DFT (PBEsol) gives As on the Se site (As_Se) (site 1 of 2) in MnSe (manganese selenide) (#166) (1/12 substitution) (remark: not the ground state) a length of lattice vector a of 3.710 Å, a cell parameter along the c axis of 26.17 Å, an average of the 6 shortest interatomic distances from the doping site of 2.552 Å and a relative change in volume per atom of -1.401 %.
r²SCAN+SOC gives the (10-10) surface of C14 Laves phase ScTc2 (P63/mmc) (13.5 Å film) (remark: doubtful: it includes the strain energy of another functional's geometry) a γ_surf of 2.3 J m⁻².
DFT (LDA) gives the (1 0 0) surface plane of MgZnSe2 (magnesium zinc selenide) (#31) (8.2 Å thick film) a calculated direct band gap of 2.181 eV.
r²SCAN+D3(BJ) gives a free-standing 2D crystal of CrTa2S5Se (#8) (thickness of 2 layers) a cleavage energy of 0.4 J m⁻².
DFT (r2SCAN) gives Ti on the Ca site (Ti_Ca) in intermetallic BaCa2Mg9 (#166) (16.7% Ti doping) (remark: doubtful: the run may have ended in a false, metastable or unconverged electronic or spin state) a near-Fermi-level density of states (DOS, window half-width ≈ 0.4 eV) of 0.662 states/eV per atom, a total spin moment m_s of the cell of 0.005 Bohr magnetons and a largest local magnetic moment (spin contribution) of 0.003 Bohr magnetons.
GAM gives the (1 0 0) surface plane of intermetallic ZrNbGa (#129) (3.8 Å thick film) a work function φ of 3.7 eV.
DFT (r2SCAN) gives the (11-20) surface plane of Mg2CdZn2Se5 (magnesium cadmium zinc selenide) (#160) (8.2 Å thick film) a calculated direct band gap of 2.491 eV.
DFT (PBEsol) predicts that Ba2CrNbO6 (barium chromium niobium oxide) (#225) (remark: not the ground state) has a Poisson's ratio from the Hill-averaged bulk and shear moduli of 0.245, a polycrystalline longitudinal elastic wave velocity v_l of 6.867 km/s, a transverse acoustic velocity v_T in polycrystalline form of 3.992 km/s and a Debye temperature (elastic) of 564.7 K.
hybrid DFT (HSE06) predicts that the (0 0 1) surface plane of Pt3Ge2Si2 (#12) (5.0 Å thick film) (remark: doubtful: it includes the strain energy of another functional's geometry) has a γ_surf of 1.1 J m⁻².
r²SCAN+D3(BJ)-ATM gives a neutral vacancy on the Pt sublattice (V_Pt) in Y3Pt4Ge4 (yttrium platinum germanide) (#12) (33-atom host supercell, chemical potentials taken from the elemental phases) (remark: doubtful: it includes the strain energy of another functional's geometry) a ΔE_f of 1.9 eV.
DFT (r2SCAN) predicts that CuLi4NBr2 (#71) (remark: doubtful) has a hole conductivity effective mass (directional harmonic mean) of 1.092 m₀.
hybrid DFT (HSE06) gives neutral Co at an interstitial site (Co_i) in rock salt InN (32-site supercell) (remark: doubtful: the moment doesn't fit the electron count, so bands are partly filled on this k-mesh) a total spin moment m_s of the cell of 1.25 Bohr magnetons and a largest local magnetic moment (spin contribution) of 1.421 Bohr magnetons.
PET-OMAD-S (machine-learned potential) predicts that Re on the Ta site (Re_Ta) (site 3 of 3) in TaSe2 (tantalum selenide) (#187) (1/12 substitution) (remark: doubtful: it includes the strain energy of another functional's geometry) has a substitution energy of 1.0 eV.
DFT (r2SCAN) gives the (10-10) surface of MgScGa (P-62m) (18.1 Å film) an average nearest-neighbor distance of 2.761 Å, a vertical distance between the film's topmost and bottommost nuclei of 16.86 Å and a shortest interatomic contact of 2.656 Å.
DFT (PBEsol) predicts that the (001) surface of KNaRu2O6 (C2/c) (3.4 Å film) (remark: not the ground state; doubtful: the cells may be in different spin or electronic states, so their differences needn't come from the stated change) has an electron affinity χ of 3.5 eV.
rVV10 predicts that W2Se3Te (#10) has a bulk modulus K of 48 GPa.